Simulation summary

Crystal & Symmetry & System & Method & Remark & CBM effective mass [m0] \\
\hline
Cu$_2$CdSiS$_2$Se$_2$ & C2 & - & mTASK & - & 0.22 \\
LaFBr$_2$ & R3m & - & SCAN+rVV10 & - & 1.79 \\
AlTaO4 & P1 & - & PBEsol & doubtful & 1.91 \\
ScInO$_3$ & P6$_3$/mmc & - & LDA (VWN) & - & 0.29 \\
C$_4$H$_{10}$Se & P2$_1$ & at p = 1 GPa & optB88-vdW & - & 1.02 \\
C$_4$H$_5$N$_3$O$_5$ & P$\bar{1}$ & ε$_{biax}$ = -3.6% in the (001) plane & HSE06+D3(BJ) & doubtful & 4.33 \\
alpha-SrSiO$_3$ & - & +2.4% [010] uniaxial strain & r²SCAN & - & 0.47 \\
ordered Cs$_{0.5}$Rb$_{0.5}$O$_4$Br$_{0.5}$Cl$_{0.5}$ & R3m & - & vdW-DF & - & 1.32 \\
MgAl$_2$GeO$_6$ & R3 & - & HSE06 & - & 0.40 \\
Na$_6$AsPS$_8$ & Pm & -2% [001] uniaxial strain & PBEsol & doubtful & 1.88 \\
KTP-type RbTiPO$_5$ & - & - & PBEsol & doubtful & 2.28 \\
Ge2N2O & Cmc21 & +3.38% shear strain between [100] and [010] & rMGGAC & - & 0.33 \\
θ-Al$_2$O$_3$ & - & +1.2% [100] uniaxial strain & PBEsol & - & 0.37 \\
BaZrN$_2$ & P4/nmm & -1.5% [001] uniaxial strain & r²SCAN & doubtful & 0.32 \\
ordered Cs$_{0.5}$Rb$_{0.5}$Ag$_3$Te$_2$ & C2/m & +0.8% [001] uniaxial strain & PBEsol & - & 0.67 \\
ScNaSnS$_4$ & Imma & - & AM05 & - & 0.22 \\